{"formula": "rutile-type silicon dioxide", "xc": "MACE-MPA-0 (machine-learned potential)", "energy relative to the P6222 phase [meV atom⁻¹]": 193.6}